First-principles data

Formula & Symmetry & Case & Functional & Remark & Result \\
\hline
As2GaAlN4 & P3m1 & in the In2GaAlN4 lattice & PBEsol & - & average DOS within approximately ±0.2 eV of the Fermi level 0.258 states/eV per atom \\
Hf3SrBa2O9 & Cmmm & - & MACE-MPA-0 (machine-learned potential) & - & E_f -3.52 eV/atom \\
SnCu2Ag & Pmn2_1 & +1% biaxial strain in (001), no Poisson relaxation & PBEsol & - & calculated energy gap 0.00 eV \\
Sb & Pm-3m & at 1.5 GPa & r²SCAN & - & average DOS within approximately ±0.2 eV of the Fermi level 0.463 states/eV per atom; mean Fermi velocity ⟨v_F⟩ 16.27 10⁵ m/s \\
AlAgCoIr & F-43m & - & PET-OMat-S (machine-learned potential) & without LO-TO splitting & highest-frequency Γ mode without LO–TO splitting 261 cm-1 \\
V2W5N7 & Amm2 & +4.5% shear strain between [010] and [001] & PBE & - & average DOS within approximately ±0.4 eV of the Fermi level 0.508 states/eV per atom; strain energy per atom 14.52 meV atom⁻¹; stress in shear 10.38 GPa \\
SnPbO2 & - & sheet, in-plane strain: +1.6%, biaxial & WC & - & ionization potential 4.34 eV \\
GeSi3O8 & Cmmm & +0.8% biaxial strain parallel to (001) & PBE & - & average electron effective mass 0.40 m_0 \\
Ge2NCl & - & sheet, in-plane strain: +2%, biaxial & PBE & - & ionization potential 4.72 eV \\
trigonal potassium hexafluorogermanate & - & [0001] axis strained uniaxially by -1.5% & PBEsol & - & average transverse strain 0.265 % \\
BST50 & P4mm & - & rigid-ion Morse (force field) & doubtful & atomic volume 12.4 A^3/atom \\
MgLiH2 & P4/mmm & at a pressure of 10 GPa & r²SCAN & - & atomic volume 9.6 A^3/atom \\
Ga2InP3 & P3m1 & -3.6% biaxial strain in (11-20), no Poisson relaxation & PBE & - & mean nearest-neighbour distance 2.346 Å; shortest Ga nearest-neighbour distance 2.310 Å; longest Ga–neighbour distance in the first coordination sphere 2.383 Å \\
TaTiO4 & I-4m2 & - & PBE & - & average DOS within approximately ±0.2 eV of the Fermi level 0.691 states/eV per atom; DOS spin polarization near E_F 88.95 %; highest spin moment of any atom 0.653 μB \\
InBSCl4 & F-43m & - & PBE & without LO-TO splitting & highest-frequency Γ mode without LO–TO splitting 656 cm-1 \\
Al3Ga3P4As2 & Pmm2 & - & PBEsol & - & atomic volume 21.4 A^3/atom \\
Cd4SeTe3 & R3m & - & Stillinger-Weber (force field) & - & atomic volume 32.3 A^3/atom \\
Zr3HfO8 & P-4m2 & - & PBEsol & - & lowest zone-center optical phonon frequency (negative if imaginary) 45.07 cm-1 \\
boron arsenide & - & sheet & PBEsol0 & - & ionization potential 5.60 eV \\
Al6GaPAs6 & Imm2 & - & PBE & - & hole effective mass (harmonic mean over directions) 0.251 m_0 \\
RuPtGeSi & P2_1 & - & PBEsol & doubtful: it includes the strain energy of another functional's geometry & E_f -0.45 eV/atom \\
InAlSb2 & Pmn21 & - & SevenNet-l3i5 (machine-learned potential) & - & lowest zone-center optical phonon frequency (negative if imaginary) 30.42 cm-1 \\
TiHfSn2O6 & Fm-3m & - & LDA & - & hole effective mass (harmonic mean over directions) 0.348 m_0 \\
ZnCd3S2Se2 & Cmm2 & - & r²SCAN & - & static ε_r 9.6 \\